First-principles data

| Formula | Space group | Method | Result |
|---|---|---|---|
| Ca2LaCu2Ge2 | R-3m | r2SCAN+rVV10 | nearest neighbours (Cu–Ge) 2.44 Å; nearest neighbours (Ca–Cu) 3.05 Å; nearest neighbours (La–Ge) 3.20 Å |
| B2 TiRu | Pm-3m | r2SCAN | nearest neighbours (Ti–Ru) 2.66 Å |
| CaV4O10 | Pmm2 | r2SCAN | nearest neighbours (V–O) 1.58 Å; nearest neighbours (Ca–O) 2.33 Å |
| BaPtF6 | R-3m | r2SCAN | nearest neighbours (Pt–F) 1.94 Å; nearest neighbours (Ba–F) 2.81 Å |
| TaBSe | R-3m | r2SCAN+rVV10 | nearest neighbours (B–B) 1.87 Å; nearest neighbours (Ta–B) 2.42 Å; nearest neighbours (Ta–Se) 2.58 Å |
| Sr2GeN2 | P42/mbc | r2SCAN | nearest neighbours (Ge–N) 1.86 Å; nearest neighbours (Sr–N) 2.56 Å |
| YPd2O4 | I41/a | r2SCAN | nearest neighbours (Pd–O) 2.00 Å; nearest neighbours (Y–O) 2.32 Å |
| HfZrSe4 | C2/m | r2SCAN+rVV10 | nearest neighbours (Hf–Se) 2.67 Å; nearest neighbours (Zr–Se) 2.69 Å |
| 4H-SrMnO3 | - | r2SCAN+U | nearest neighbours (Mn–O) 1.88 Å; nearest neighbours (Sr–O) 2.72 Å |
| U2PtC2 | I4/mmm | r2SCAN | nearest neighbours (Pt–C) 2.11 Å; nearest neighbours (U–C) 2.31 Å |
| Mn2TeSe3 | Pm | r2SCAN+rVV10 | nearest neighbours (Mn–Se) 2.48 Å; nearest neighbours (Mn–Te) 2.69 Å |
| Cr3SeBr7 | P3m1 | r2SCAN+U+rVV10 | nearest neighbours (Cr–Se) 2.48 Å; nearest neighbours (Cr–Br) 2.52 Å |
| cubic perovskite SrHfO3 | - | r2SCAN | nearest neighbours (Hf–O) 2.06 Å; nearest neighbours (Sr–O) 2.91 Å |
| rock-salt ErP | - | r2SCAN | nearest neighbours (Er–P) 2.80 Å |
| SrV2(P2O7)2 | P-1 | r2SCAN+U | nearest neighbours (P–O) 1.50 Å; nearest neighbours (V–O) 1.95 Å; nearest neighbours (Sr–O) 2.50 Å |
| MnMoSe4 | Cm | r2SCAN+rVV10 | nearest neighbours (Mn–Se) 2.46 Å; nearest neighbours (Mo–Se) 2.49 Å |
| WSeS | P-3m1 | r2SCAN+rVV10 | nearest neighbours (W–S) 2.42 Å; nearest neighbours (W–Se) 2.52 Å |
| Nb4O5 | P42/nmc | r2SCAN | nearest neighbours (Nb–O) 2.09 Å |
| Ba2BiInS5 | Cmc21 | r2SCAN+rVV10 | nearest neighbours (In–S) 2.42 Å; nearest neighbours (Bi–S) 2.59 Å; nearest neighbours (Ba–S) 3.14 Å |
| GeSiTe3 | P-31m | r2SCAN+rVV10 | nearest neighbours (Si–Si) 2.31 Å; nearest neighbours (Si–Te) 2.51 Å; nearest neighbours (Ge–Te) 2.93 Å |
| EuOBr | P4/nmm | r2SCAN+rVV10 | nearest neighbours (Eu–O) 2.29 Å; nearest neighbours (Eu–Br) 3.18 Å |
| Zr13S24 | P-1 | r2SCAN | nearest neighbours (Zr–S) 2.52 Å |
| CoPaTe2 | R3m | r2SCAN+rVV10 | nearest neighbours (Co–Te) 2.63 Å; nearest neighbours (Co–Pa) 2.65 Å |
| Ni3O4 | Fd-3m | r2SCAN+U | nearest neighbours (Ni–O) 1.87 Å |
| Bi2In4S9 | P21/m | r2SCAN+rVV10 | nearest neighbours (In–S) 2.45 Å; nearest neighbours (Bi–S) 2.59 Å |
| Zr2MoO6 | P-1 | r2SCAN+U | nearest neighbours (Mo–O) 2.01 Å; nearest neighbours (Zr–O) 2.08 Å |
| La6CN2 | C2/m | r2SCAN+rVV10 | nearest neighbours (La–N) 2.51 Å; nearest neighbours (La–C) 2.59 Å |
| thortveitite-type Lu2Si2O7 | - | r2SCAN | nearest neighbours (Si–O) 1.62 Å; nearest neighbours (Lu–O) 2.20 Å |
| LuMoO4 | C2/c | r2SCAN+U | nearest neighbours (Mo–O) 1.85 Å; nearest neighbours (Lu–O) 2.25 Å |
| RbReH2Cl8 | P-1 | r2SCAN+rVV10 | nearest neighbours (H–Cl) 1.30 Å; nearest neighbours (Re–Cl) 2.30 Å; nearest neighbours (Rb–Cl) 3.27 Å |
| Co4N | Pm-3m | r2SCAN | nearest neighbours (Co–N) 1.85 Å; nearest neighbours (Co–Co) 2.62 Å |
| Ca4Ni3C5 | C2/m | r2SCAN | nearest neighbours (C–C) 1.29 Å; nearest neighbours (Ni–C) 1.79 Å; nearest neighbours (Ca–C) 2.55 Å |